TASK run on oxygen vacancy near the a-La2O3/a-SiO2 interface, 1.8 Å deep in a-La2O3, measured from interface 1 (remark: one site in one model; a metastable level in HSE06; the glass itself may hold the carrier; the defect moves or rebonds away from this site; a nearby site is lower; a lower state of another sort isn't counted; a lower structure may be missing; the same calculation in HSE06 missed its lab check) finished: (+2/+1) charge transition level above the a-La2O3 VBM = 4.38 eV